DFT results

Formula & Functional & Remark & Rate per path of hopping in the easiest direction (25 °C) [s⁻¹] & Rate per path of hopping in the easiest direction (100 °C) [s⁻¹] & Rate per path of hopping in the easiest direction (250 °C) [s⁻¹] & Rate per path of hopping in the easiest direction (400 °C) [s⁻¹] \\
\hline
Cu self-adatom on Cu(100) with 25 at.% Ge in the outermost layer & transition-state theory on RPBE with r²SCAN+rVV10's prefactor & not checked against measurements; the added element's arrangement is assumed & 6500 & 380000 & 4e+07 & 5.2e+08 \\
a single Cu adatom on Ru(0001) with Ge in a quarter of its top layer & transition-state theory on r²SCAN+rVV10 with PBEsol's prefactor & not checked against measurements; the slab's magnetism may be an artefact; the added element's arrangement is assumed & 8.6e+06 & 9.9e+07 & 1.6e+09 & 7.6e+09 \\
a single Cu adatom on W(110) with Ag in a quarter of its top layer & transition-state theory on PBEsol with r²SCAN+rVV10's prefactor & not checked against measurements; the added element's arrangement is assumed & 4.9 & 1100 & 500000 & 1.5e+07 \\